## PtSi2 (Pnnm, no. 58)
phonons alone in r²SCAN, at 300 K results
mean free path of electrons at 300 K in r2SCAN: 7.8 nm